Simulation summary

Task: estimate the GGA-PBEsol result for ordered Te-for-N substitution (1 per 8 N sites) in aluminum nitride (space group #186) (WZ structure, P3m1 Al₈N₇Te cell, charge state q = 0, tension ∥ [0001], other σij = 0) (remark: the structure may change to another form before the highest stress).
Answer: true tensile stress at 10% strain 21.8 GPa, true tensile stress at 12.5% strain 17.3 GPa, true tensile stress at 15% strain 20.7 GPa, true tensile stress at 17.5% strain 23.1 GPa, true tensile stress at 20% strain 23.7 GPa and true tensile stress at 21.2% strain 23.6 GPa

Task: estimate the r²SCAN result for an ordered alloy with Si on 1 of 8 N sites in TiN (space group Fm-3m) (neutral Ti8N7Si cell of symmetry Fm-3m, in tension along [100], other stresses relaxed).
Answer: true tensile stress at 1% strain 4.53 GPa, true tensile stress at 2.5% strain 10.4 GPa, true tensile stress at 5% strain 18.1 GPa, true tensile stress at 7.5% strain 23.5 GPa, true tensile stress at 10% strain 27.0 GPa and true tensile stress at 12.5% strain 28.8 GPa

Q: What does RPBE give for CaO (space group Fm-3m) (in tension along [100], other stresses relaxed) (remark: past the first instability in r2SCAN)?
A: The true tensile stress at 10% strain is 7.96 GPa, the true tensile stress at 12.5% strain is 8.56 GPa, the true tensile stress at 15% strain is 8.86 GPa, the true tensile stress at 17.5% strain is 8.93 GPa, the true tensile stress at 20% strain is 8.83 GPa and the true tensile stress at 22.5% strain is 8.61 GPa.

Task: estimate the r²SCAN result for vanadium disilicide (space group #180) (C40 structure, uniaxial tension along [0001], all other stress components relaxed) (remark: run without spin, though a magnetic state lies lower at the highest stress).
Answer: true tensile stress at 1% strain 4.22 GPa, true tensile stress at 2.5% strain 9.97 GPa, true tensile stress at 5% strain 18.1 GPa, true tensile stress at 7.5% strain 24.5 GPa, true tensile stress at 10% strain 29.6 GPa and true tensile stress at 12.5% strain 33.4 GPa